DFT results

- polar orthorhombic (Pca21) Hf0.5Zr0.5O2 with Si on 6.25% of the cation sites, (001) film at -3% biaxial strain, one quasi-random Hf15Zr15Si2O64 cell, single domain, axis 1 the long one and 3 along the polarization as counted from fluorite: DFT-LDA (remark: not checked against measurements; functionals disagree widely) piezoelectric tensor component e33 -0.37 C m⁻²
- wz-GaN with a cation-site B concentration of 4.17%, stress-free, one quasi-random Ga46B2N48 cell, single domain: DFT (r2SCAN) (remark: not checked against measurements) piezoelectric tensor component e33 0.67 C m⁻², piezoelectric tensor component e31 -0.38 C m⁻², piezoelectric tensor component e15 -0.25 C m⁻², effective thin-film piezoelectric coefficient e31,f -0.54 C m⁻²
- Pca2₁ Hf₀.₅Zr₀.₅O₂, (001) film at +2% biaxial strain, one quasi-random Hf16Zr16O64 cell, single domain, axis 1 the long one and 3 along the polarization as counted from fluorite: r²SCAN+rVV10 (remark: not checked against measurements) piezoelectric tensor component e33 -2.15 C m⁻², piezoelectric tensor component e31 -2.91 C m⁻², piezoelectric tensor component e32 -1.97 C m⁻², piezoelectric tensor component e15 -0.55 C m⁻², piezoelectric tensor component e24 0.51 C m⁻²
- Y–Ti co-doped polar o-phase HfO₂ (Pca2_1) with Y on 12.5% and Ti on 6.25% of cation sites, compensated by vacancies on 3.12% of O sites, stress-free, one quasi-random Hf26Y4Ti2O62 cell, single domain, axis 1 the long one and 3 along the polarization as counted from fluorite: r²SCAN+rVV10 (remark: not checked against measurements; the polar phase is strongly distorted) piezoelectric tensor component e33 -0.64 C m⁻², piezoelectric tensor component e31 -0.61 C m⁻², piezoelectric tensor component e32 -0.61 C m⁻², piezoelectric tensor component e15 0.02 C m⁻², piezoelectric tensor component e24 0.70 C m⁻²
- wurtzite AlN alloyed with Ca and Ti at 8.33% and 8.33% of the cation sites, respectively, (0001) film at +3% biaxial strain, one quasi-random Al40Ca4Ti4N48 cell, single domain: DFT (r2SCAN) (remark: not checked against measurements) piezoelectric tensor component e33 2.40 C m⁻², piezoelectric tensor component e31 -0.37 C m⁻², piezoelectric tensor component e15 -0.10 C m⁻², effective thin-film piezoelectric coefficient e31,f -1.55 C m⁻²
- wurtzite AlN with Ca on 16.7% of the cation sites and V on 8.33% of the cation sites, stress-free, one quasi-random Al36Ca8V4N48 cell, single domain: hybrid DFT (HSE06) (remark: not checked against measurements) piezoelectric tensor component e33 1.39 C m⁻², piezoelectric tensor component e31 -0.46 C m⁻², piezoelectric tensor component e15 -0.35 C m⁻², effective thin-film piezoelectric coefficient e31,f -1.05 C m⁻²
- polar orthorhombic ZrO₂ doped with 12.5% Ce (cation-site basis), dopant-ordered by filling adjacent cation planes perpendicular to the Pca2_1 c axis in turn, stress-free, Zr28Ce4O64 cell, single domain, axis 1 the long one and 3 along the polarization as counted from fluorite: hybrid DFT (HSE06) (remark: not checked against measurements) piezoelectric tensor component e33 -1.42 C m⁻², piezoelectric tensor component e31 -1.82 C m⁻², piezoelectric tensor component e32 -1.93 C m⁻², piezoelectric tensor component e15 -0.24 C m⁻², piezoelectric tensor component e24 0.63 C m⁻²
- wz-Al₀.₈₃Sc₀.₁₇N with a cation-site Y concentration of 16.7%, stress-free, one quasi-random Al32Sc8Y8N48 cell, single domain: r²SCAN+rVV10 (remark: not checked against measurements) piezoelectric tensor component e33 2.25 C m⁻², piezoelectric tensor component e31 -0.73 C m⁻², piezoelectric tensor component e15 -0.35 C m⁻², effective thin-film piezoelectric coefficient e31,f -1.99 C m⁻²
- charge-compensated Ta-doped polar orthorhombic ZrO₂ (Pca2_1) with Ta on 12.5% and vacancies on 3.12% of the cation sites, stress-free, one quasi-random Zr27Ta4O64 cell, single domain, axis 1 the long one and 3 along the polarization as counted from fluorite: DFT (r2SCAN) (remark: not checked against measurements) piezoelectric tensor component e33 -1.87 C m⁻², piezoelectric tensor component e31 -2.37 C m⁻², piezoelectric tensor component e32 -1.99 C m⁻², piezoelectric tensor component e15 -0.30 C m⁻², piezoelectric tensor component e24 0.90 C m⁻²
- Tb-doped polar orthorhombic ZrO₂ (Pca2₁) with Tb on 6.25% of cation sites and charge-compensating vacancies on 1.56% of O sites, stress-free, one quasi-random Zr30Tb2O63 cell, single domain, axis 1 the long one and 3 along the polarization as counted from fluorite: DFT (PBEsol) (remark: not checked against measurements) piezoelectric tensor component e33 -1.15 C m⁻², piezoelectric tensor component e31 -0.76 C m⁻², piezoelectric tensor component e32 -1.53 C m⁻², piezoelectric tensor component e15 -0.05 C m⁻², piezoelectric tensor component e24 0.86 C m⁻²
- wurtzite GaN with Mg on 12.5% of the cation sites and compensating vacancies on 4.17% of the N sites, stress-free, one quasi-random Ga42Mg6N46 cell, single domain: DFT (PBEsol) (remark: not checked against measurements; the gap is narrow, which makes responses unsure) piezoelectric tensor component e33 0.99 C m⁻², piezoelectric tensor component e31 -0.49 C m⁻², piezoelectric tensor component e15 -0.34 C m⁻², effective thin-film piezoelectric coefficient e31,f -0.77 C m⁻²
- wz-GaN with a cation-site Lu concentration of 8.33%, (0001) film at -3% biaxial strain, one quasi-random Ga44Lu4N48 cell, single domain: DFT (r2SCAN) (remark: not checked against measurements) piezoelectric tensor component e33 0.44 C m⁻², piezoelectric tensor component e31 -0.66 C m⁻², piezoelectric tensor component e15 -0.45 C m⁻², effective thin-film piezoelectric coefficient e31,f -0.79 C m⁻²
- wz-Al₀.₆₇Sc₀.₃₃N with a cation-site La concentration of 4.17%, stress-free, one quasi-random Al30Sc16La2N48 cell, single domain: DFT (r2SCAN) (remark: not checked against measurements) piezoelectric tensor component e33 2.38 C m⁻², piezoelectric tensor component e31 -0.66 C m⁻², piezoelectric tensor component e15 -0.32 C m⁻², effective thin-film piezoelectric coefficient e31,f -2.08 C m⁻²
- Ca-doped polar orthorhombic Hf₀.₅Zr₀.₅O₂ (Pca2₁) with Ca on 3.12% of cation sites and charge-compensating vacancies on 1.56% of O sites, (001) film at -1% biaxial strain, one quasi-random Zr16Hf15CaO63 cell, single domain, axis 1 the long one and 3 along the polarization as counted from fluorite: DFT (PBEsol) (remark: not checked against measurements) piezoelectric tensor component e33 -1.00 C m⁻², piezoelectric tensor component e31 -0.81 C m⁻², piezoelectric tensor component e32 -1.54 C m⁻², piezoelectric tensor component e15 -0.08 C m⁻², piezoelectric tensor component e24 0.75 C m⁻²
- wz-Al₀.₆₇Sc₀.₃₃N with a cation-site Y concentration of 8.33%, stress-free, one quasi-random Al28Sc16Y4N48 cell, single domain: r²SCAN+rVV10 (remark: not checked against measurements) piezoelectric tensor component e33 2.60 C m⁻², piezoelectric tensor component e31 -0.74 C m⁻², piezoelectric tensor component e15 -0.28 C m⁻², effective thin-film piezoelectric coefficient e31,f -2.51 C m⁻²
- polar Pca2₁ phase of ZrO₂ with 3.12 cat.% Mg and 3.12 cat.% Mo, stress-free, one quasi-random Zr30MgMoO64 cell, single domain, axis 1 the long one and 3 along the polarization as counted from fluorite: DFT-LDA (remark: not checked against measurements) piezoelectric tensor component e33 -1.85 C m⁻², piezoelectric tensor component e31 -1.56 C m⁻², piezoelectric tensor component e32 -1.80 C m⁻², piezoelectric tensor component e15 -0.23 C m⁻², piezoelectric tensor component e24 0.80 C m⁻²